DFT results

RPBE-D3//r²SCAN+rVV10 run on HBr(ads) on a-SiO₂, OH site density 4.1 /nm², undissociated, 0.69 molecules/nm² (remark: the same calculation in r2SCAN+rVV10 missed its lab check; one small patch, and a learned potential made the glass; the surface is metastable, as it has a lower form) finished: adsorption energy (negative if bound) = -0.42 eV
HSE06-D3//r²SCAN+rVV10 run on HCl on fluorinated α-Al₂O₃(0001) with 5.1 nm⁻² terminal F and 5.1 nm⁻² bridging F, undissociated, 0.73 molecules/nm² (remark: not checked against measurements) finished: adsorption energy (negative if bound) = -0.39 eV